First-principles data

Formula  System  Theory  Electron affinity [eV]
dibismuth tritelluride  atomically thin sheet, -1% biaxial strain in its plane  DFT-PBE  4.36